DFT results

crystal & symmetry & theory & imaginary part of the interband dielectric function at 0.5 eV & imaginary part of the interband dielectric function at 0.75 eV & imaginary part of the interband dielectric function at 1 eV & imaginary part of the interband dielectric function at 1.25 eV & imaginary part of the interband dielectric function at 1.5 eV & imaginary part of the interband dielectric function at 2 eV \\
\hline
I$_{2}$La & I4/mmm, no. 139 & r2SCAN+rVV10 & 0.51 & 2.7 & 5.3 & 6.9 & 2.9 & 1.7 \\